DFT results

[DD-PBE0 on HSE06 geometries] monoclinic HfO2 in P21/c, Ti on Hf's site next to interstitial N, charge +2, spin 1/2, about C1 symmetry: net spin on all the Hf atoms = 0.02 electrons, net spin on all the N atoms = 0.67 electrons, net spin on all the O atoms = 0.31 electrons, net spin on all the Ti atoms = 0.00 electrons
[PBEsol on HSE06 geometries] ordered Hf0.5Zr0.5O2 in No. 7, pair made of a La-on-Hf substitution and an Y-on-Hf substitution, polar orthorhombic phase, Hf and Zr in alternate (001) planes, charge -1, spin 1/2, about C1 symmetry (remark: this charge is never the stable one): net spin on all the Hf atoms = 0.00 electrons, net spin on all the La atoms = 0.04 electrons, net spin on all the O atoms = 0.97 electrons, net spin on all the Y atoms = 0.00 electrons, net spin on all the Zr atoms = 0.00 electrons